[ωB97M-V//ωB97X-D3(BJ)] gas-phase dissociative electron attachment e⁻ + SnH(OMe)3 → SnH(OMe)2⁻ + OCH3 (remark: not checked against measurements): thermochemical onset at 0 K = 0.63 eV
[r2SCAN] InGaZnO₄ in the amorphous phase, O atom (bonded to 1 In and 2 Ga; 3.17 Å from the defect) at interstitial H (charge +1; as a hydroxyl; nearest metals In at 2.6 Å, In at 2.7 Å, Ga at 3.0 Å, Ga at 3.0 Å and Zn at 3.4 Å) (remark: not checked against measurements; a learned potential made the glass; without the cell's charged background, about 0.2 eV higher per unit of positive charge; with the core hole its sign may differ): O 1s binding energy shift in the initial-state approximation, relative to the O mean in the pristine film = 0.43 eV, O 1s BE shift (initial state only, same atom, defective minus pristine) = 0.07 eV